Simulation summary

We ran r2SCAN+rVV10 on La3MnSe6 (space group #36) and found that its first-neighbor distance r(Mn–Se) is 2.44 angstrom and its first-neighbor distance r(La–Se) is 2.93 angstrom.

We ran r2SCAN+rVV10 on Cs4Ac3BiS8 (space group #166) and found that its energy above the ground-state hull is 7 meV atom⁻¹, its cohesive energy (E_coh) is 4.48 eV/atom, its theoretical density is 5.20 g cm⁻³ and its E_form (SOC) is -1.847 eV/atom.